DFT results

Q: What does DFT-PBEsol give for FeInAl2 in I4/mmm?
A: The net magnetization is 0.11 Bohr magnetons per atom.

Q: What does DFT (r2SCAN) give for Zr2VW in R-3m?
A: The net magnetization is 0.00 Bohr magnetons per atom.

Q: What does DFT-PBEsol give for tetragonal Fr$_{2}$MoOI$_{5}$ in I4mm (remark: not the ground state)?
A: The net magnetization is 0.11 Bohr magnetons per atom.

Q: What does HISS give for trigonal Pb$_{2}$MnI$_{6}$ in P$\bar{3}$1m?
A: The net magnetization is 0.56 Bohr magnetons per atom.

Task: estimate the DFT (LDA) result for rhombohedral BaCrF$_{6}$ in R$\bar{3}$m (+1% (0001) biaxial strain, out-of-plane dimension fixed).
Answer: net magnetization 0.25 Bohr magnetons per atom

Q: What does vdW-DF2 give for BaCoPtP2 in I-4m2 (on the lattice of BaCoNiP2)?
A: The net magnetization is 0.26 Bohr magnetons per atom.

Task: estimate the r2SCAN+rVV10 result for tetragonal copper nitroprusside (FeCuC$_{5}$N$_{6}$O).
Answer: net magnetization 0.07 Bohr magnetons per atom

Q: What does hybrid DFT (HSE06) give for spinel MgV$_{2}$O$_{4}$ in Fd$\bar{3}$m (under biaxial strain of +2% in the (001) plane) (remark: not the ground state)?
A: The net magnetization is 0.57 Bohr magnetons per atom.

Task: estimate the DFT (r2SCAN) result for tetragonal CuMn$_{2}$InS$_{4}$ in I$\bar{4}$2m.
Answer: net magnetization 0.00 Bohr magnetons per atom

Q: What does DFT (r2SCAN) give for orthorhombic TiW$_{2}$Co in Imm2?
A: The net magnetization is 0.40 Bohr magnetons per atom.

Task: estimate the DFT (r2SCAN) result for tetragonal FeNiZn$_{2}$ in P4/mmm.
Answer: net magnetization 0.63 Bohr magnetons per atom

Q: What does TASK give for AgCo2BO4 in I-42m (remark: not the ground state)?
A: The net magnetization is 0.75 Bohr magnetons per atom.